1. InGaZnO4 (P2/m), Ag on Ga's site, Ga and Zn ordered in rows, charge +1, spin 1/2, about Cs symmetry, nucleus: O with 1 Ga at 1.86 Å, 1 Ag at 2.00 Å and 1 Zn at 2.02 Å, 3.48 Å from the atom with the most spin, mean of 2 alike: r²SCAN on HSE06 geometries (remark: the sign means little, as η is near 1) ¹⁷O quadrupolar coupling constant C_Q 6.53 MHz
2. corundum (Al2O3), Al monovacancy (VAl), charge -1, spin 1, about C1 symmetry, nucleus: O with 3 Al at 1.76 to 1.86 Å, 2.82 Å from the atom with the most spin: r²SCAN on HSE06 geometries ¹⁷O quadrupolar coupling constant C_Q 2.05 MHz, spin-up minus spin-down electron count in the atom's Voronoi cell 0.053 electrons
3. alpha-quartz SiO2 (P3221), Au on Si's site, charge -2, spin 1/2, about C1 symmetry, nucleus: O with 1 Si at 1.57 Å and 1 Au at 1.97 Å, 1.97 Å from the atom with the most spin, the lower in isotropic coupling's size of 2 such: r²SCAN on HSE06 geometries ¹⁷O quadrupolar coupling constant C_Q -4.75 MHz, spin-up minus spin-down electron count in the atom's Voronoi cell 0.064 electrons
4. monoclinic HfO2 (P21/c), interstitial W, charge +3, spin 1/2, about C1 symmetry, nucleus: O with 1 W at 2.05 Å and 3 Hf at 2.17 to 2.19 Å, 2.05 Å from the atom with the most spin: r²SCAN on HSE06 geometries (remark: the sign means little, as η is near 1) ¹⁷O quadrupolar coupling constant C_Q 2.99 MHz